Simulation summary

We ran r²SCAN on the point defect Zn_Ti in Ti₂N (dititanium nitride) (space group P4₂/mnm) and found that its Zn magnetic moment is 0 μB, its defect relaxation volume is 0.2 Å^3 and its shortest Zn-N interatomic distance is 2.09 Å.

We ran r²SCAN on the point defect Zn_Al in Al1 C1 Ta2 (space group P6₃/mmc) and found that its Zn magnetic moment is 0 μB, its defect relaxation volume is -0.2 Å^3, its shortest Zn-Ta interatomic distance is 2.85 Å and its shortest Zn-Al interatomic distance is 3.04 Å.